First-principles data

compound, system, functional, remark, result
"hydroxylated monoclinic HfO2(-111), with 2.3 terminal OH, 2.3 bridging OH and 2.3 H2O per nm²", "C atom (in C9H21O3Ti; bonded to 3 H and C; one of 6 alike) of the adsorbed product of the step O-H* + Ti(OiPr)4 → O-Ti(OiPr)3* + iPrOH, coverage 0.76 per nm²", PBEsol ΔSCF on r2SCAN+rVV10 geometries, "its lab check passed, but had no case like this; the product may have lower forms", "core-level C 1s binding energy (from the vacuum level of the adsorbate-free surface, calibrated to one measured line) 289.61 eV"
OH-terminated α-cristobalite SiO2(101) bearing 4.9 single Si–OH groups per square nanometer, "C atom (bonded to 3 H and C; one of 9 alike) of intact adsorbed Al(tBu)3, areal coverage of 0.61 per square nanometer", r2SCAN ΔSCF on r2SCAN+rVV10 geometries, "its lab check passed, but had no case like this", "core-level C 1s binding energy (from the vacuum level of the adsorbate-free surface, calibrated to one measured line) 289.26 eV"
hydroxylated wurtzite ZnO(0001) with a bridging OH density of 5.6 × 10¹⁴ cm⁻², "C atom (bonded to H and 2 C; one of 4 alike) of intact adsorbed HfCp(NMe2)3, areal coverage of 0.92 per square nanometer", HSE06 ΔSCF on r2SCAN+rVV10 geometries, "its lab check passed, but had no case like this; the slab has an unscreened polarization field; partly dissociated, with a bond stretched by over 18%; the slab's own field lowers the top's lines by roughly 0.2 eV against the substrate's; a bond of the surface opens", "core-level C 1s binding energy (from the vacuum level of the adsorbate-free surface, calibrated to one measured line) 286.22 eV"
hexagonal La2O3(0001) hydroxylated to 10.0 OH groups/nm², "C atom (bonded to 3 H and C; one of 2 alike) of intact adsorbed iPrOH, areal coverage of 0.83 per square nanometer", r2SCAN ΔSCF on r2SCAN+rVV10 geometries, "its lab check passed, but had no case like this; one of several forms of this termination; the surface is metastable, as it has a lower form; a little less sure, as it converged slowly", "core-level C 1s binding energy (from the vacuum level of the adsorbate-free surface, calibrated to one measured line) 289.15 eV"
bare Pd(111), "C atom (bonded to 3 H and C) of intact adsorbed acetic acid, coverage 0.95 per nm²", r2SCAN ΔSCF on r2SCAN+rVV10 geometries, "the hole is probably overscreened in this small cell; a charge-transfer final state, so the main line may lie higher", "core-level C 1s binding energy (from the Fermi level, calibrated to one measured line) 285.73 eV"
pristine β-Si3N4(10-10), "C atom (in C2H6N; bonded to 3 H and N; one of 2 alike) of reacted Hf(NMe2)4 (split into C6H17HfN3 (on N and Si), H (on N) and C2H6N (on Si)), areal coverage of 0.76 per square nanometer", r2SCAN ΔSCF on r2SCAN+rVV10 geometries, "its lab check passed, but had no case like this; other products may be lower", "core-level C 1s binding energy (from the vacuum level of the adsorbate-free surface, calibrated to one measured line) 291.55 eV"
bare Si(100) in the p(2×2) buckled-dimer reconstruction, "C atom (bonded to 2 H, N and C; C-N 1.46 Å, C-C 1.53 Å; one of 2 alike) of intact adsorbed Zr(NEtMe)4, areal coverage of 0.42 per square nanometer", HSE06 ΔSCF on r2SCAN+rVV10 geometries, "its lab check passed, but had no case like this; partly dissociated, with a bond stretched by over 18%", "core-level C 1s binding energy (from the vacuum level of the adsorbate-free surface, calibrated to one measured line) 290.59 eV"
pristine Al(111), "C atom (in C5H5Ru; bonded to H, 2 C and Ru; one of 5 alike) of the adsorbed product of the step RuCp2 → Ru(C5H5)* + C5H5*, areal coverage of 0.91 per square nanometer", PBEsol ΔSCF on r2SCAN+rVV10 geometries, "its lab check passed, but had no case like this; the product may have lower forms", "core-level C 1s binding energy (from the Fermi level, calibrated to one measured line) 284.76 eV"